Computed values

Task: estimate the DD-r2SCAN + one-dimensional multiphonon theory with HSE06 coupling result for the S–vacancy complex (S_As–V_As) in ZB GaAs (net spin 0 μB at charge +2 and 1 μB at charge +1) (remark: one charge is never the lowest (negative U); the pair isn't bound at some charges; the carrier changes its orbital on the way; one vibration describes it poorly; from an extrapolated curve; other routes probably dominate; such values missed their lab check badly, and real capture can be far faster).
Answer: electron capture cross section by direct multiphonon emission at room temperature for the defect in charge state +2 7.4e-15 cm²

Task: estimate the DD-r2SCAN + one-dimensional multiphonon theory with HSE06 coupling result for substitutional vanadium on the Si site neighboring a C-site vacancy in 4H-SiC (on the hexagonal site of C and the quasi-cubic site of Si, net spin 0 μB at charge -1 and 1 μB at charge -2, in a metastable form at charge -1) (remark: may be a broken-symmetry spin state; from an extrapolated curve; such values missed their lab check badly, and real capture can be far faster).
Answer: electron capture cross section by direct multiphonon emission at room temperature for the defect in charge state -1 1.3e-19 cm²

Task: estimate the HISS + one-dimensional multiphonon theory with HSE06 coupling result for Mg on Ga's site next to a vacancy of Ga in β-Ga2O3 in C2/m (on the Ga site with 4 O neighbours at a mean 1.84 Å and the Ga site with 6 O neighbours at a mean 2.00 Å, net spin 1 μB at charge +1 and 2 μB at charge 0, in a metastable form at charge +1 and 0) (remark: the same atoms are lower as another defect; may be a broken-symmetry spin state; one charge is never the lowest (negative U); the pair isn't bound at some charges; the carrier's state changes on the way, so the curve is extrapolated; from an extrapolated curve; other routes probably dominate; such values missed their lab check badly, and real capture can be far faster).
Answer: electron capture cross section by direct multiphonon emission at room temperature for the defect in charge state +1 2.7e-23 cm²

Task: estimate the r2SCAN + one-dimensional multiphonon theory with HSE06 coupling result for F on O's site in wurtzite BeO in P63mc (net spin 1 μB at charge 0 and 0 μB at charge -1) (remark: one charge is never the lowest (negative U); near or past the s-wave limit, so it only shows fast capture; such values missed their lab check badly, and real capture can be far faster).
Answer: electron capture cross section by direct multiphonon emission at room temperature for the defect in charge state 0 1.4e-13 cm²